Calculated properties

hexagonal MoP by DFT-PBEsol => N(E) within ~0.2 eV of EF 0.392 states/eV per atom, mean Fermi velocity ⟨vF⟩ 6.197 10⁵ m/s
In2AuPd2 in P3m1 by DFT-r2SCAN (remark: doubtful: it includes the strain energy of another functional's geometry) => formation energy -0.4 eV per atom
GeTe in Ibam by rVV10 => ρ 4.460 g/cm3, mean nearest-neighbour distance 2.816 Å, a-axis lattice constant 10.81 Å, b-axis lattice constant 13.34 Å, lattice parameter c 4.135 Å, shortest Ge nearest-neighbor distance 2.816 Å [observed: GeTe (rhombohedral, low-temperature, R3m): density 6.29 g/cm³ (x-ray density)]
zincblende CdTe, (001) in-plane biaxial strain of -3% by DFT-r2SCAN => theoretical VBM–CBM gap 1.1 eV [observed: unstrained CdTe (cubic, F-43m): band gap 1.44 eV (direct)]
TiSiC2 in R3m by PET-OMat-S (machine-learned potential) => cell volume per atom 12 Å³/atom
WSSe, two-dimensional crystal, under an in-plane biaxial strain of +2% by GFN1-xTB (tight binding) (remark: without LO-TO splitting) => ω_max(Γ) 412 cm-1
Li2BiSbO6 in P4/m by PET-OMat-S (machine-learned potential) => G_VRH 57.82 GPa, E_VRH 148.9 GPa, single-crystal elastic constant C11 170.6 GPa, single-crystal elastic constant C12 127.6 GPa, single-crystal elastic constant C13 31.51 GPa, single-crystal elastic constant C33 333.7 GPa
Al3NPSb in P3m1 by WC => N(E) within ~0.2 eV of EF 0.270 states/eV per atom